We ran HSE06 on the (110) surface plane of orthorhombic SnSi2Ge3 in Cmc21, no. 36 (7.9 Å film, hydrogen-capped) and found that its calculated band-gap energy is 2.04 eV.
We ran PBEsol on orthorhombic SnAg2Se3 in Imm2, no. 44 and found that its calculated band-gap energy is 0.00 eV. Experiment gives SnAg2Se3 (phase not stated) a band gap of 0.81 eV (293 K, photoelectric measurements).